Simulation summary

With r2SCAN ΔSCF, we obtain for In$_\text{Ge}$-N$_\text{Ge}$ in Ge (at the measured lattice, charge 0, atom: In with 1 N at 2.34 Å and 3 Ge at 2.60 to 2.61 Å, part of the defect) (remark: such values missed their lab check, which had only other elements; one k-point can split like atoms by about 0.3 eV) an In 3d core-level binding energy shift relative to substitutional In on the Ge site in charge state -1 of 0.79 eV, an initial-state contribution to the In 3d core-level shift relative to substitutional In on the Ge site in charge state -1 of 0.64 eV and a final-state relaxation contribution to the In 3d BE shift (reference: In on the Ge sublattice at charge -1) of 0.15 eV.
With r2SCAN ΔSCF, we obtain for an In atom (with a share of the trapped electrons; neighbours O at 2.13, 2.26, 2.32, 2.33 and 2.60 Å; nearest metal In at 2.93 Å; 2.01 Å from the defect) at an O vacancy with one H 4.2 Å away (charge -1; as H on metal; the missing O was bonded to 2 In, 1 Ga and 1 Zn; the metals nearest to the vacant site are In at 1.6 Å, In at 2.0 Å, Zn at 2.2 Å, Ga at 3.3 Å and Ga at 3.4 Å) in amorphous InGaZnO$_{4}$ (a-InGaZnO$_{4}$) (remark: not checked against measurements; a learned potential made the glass; metals trap two of the electrons, and in HSE06 such forms are almost never as stable as charge +1; without the cell's charged background, about 0.2 eV higher per unit of positive charge) a core-electron binding energy shift ΔCEBE of In 3d from the In mean in the defect-free film of -0.58 eV.
With HSE06 ΔSCF on r2SCAN geometries, we obtain for an In atom (with a share of the trapped electrons; neighbours O at 2.21, 2.29, 2.35, 2.39 and 2.44 Å; nearest metal In at 3.02 Å; 3.25 Å from the defect) at an O vacancy holding one H (charge -1; as H on metal; the missing O was bonded to 2 In, 1 Ga and 1 Zn; nearest metals Zn at 1.8 Å, Ga at 2.0 Å, In at 2.2 Å, In at 2.6 Å and In at 3.3 Å) in amorphous mixed oxide of indium, gallium and zinc in the atomic proportions 3:2:1 (remark: not checked against measurements; a learned potential made the glass; it may ionize in a larger cell; metals trap two of the electrons, and in HSE06 such forms are almost never as stable as charge +1; includes a lasting rearrangement of the glass; without the cell's charged background, about 0.2 eV higher per unit of positive charge) a core-electron binding energy shift ΔCEBE of In 3d from the In mean in the defect-free film of -0.29 eV.
With PBEsol ΔSCF on r2SCAN geometries, we obtain for In$_\text{Ga}$-Zn$_\text{Ga}$ in GaN (charge -1, atom: In with 4 N at 2.08 to 2.12 Å, part of the defect) (remark: such values missed their lab check, which had only other elements) an In 3d core-level binding energy shift relative to substitutional In on the Ga site in charge state 0 of -0.47 eV.